Calculated properties

| Compound | Space group | Case | Method | Density of states within about 0.2 eV of the Fermi energy [states/eV per atom] |
|---|---|---|---|---|
| (10-10) Zn2AuY3 surface | P-3m1 | 13.0 Å film | r2SCAN+SOC | 0.822 |